Calculated properties

formula; system; functional; remark; segregation energy at the most stable site, relative to a substitutional site in bulk NiSi (negative = favorable segregation) [eV]
Si-site Sb at the (011) twin boundary in NiSi (MnP structure type); solute concentration at the boundary of 1 atom/0.66 nm²; RPBE; not checked against measurements; -0.21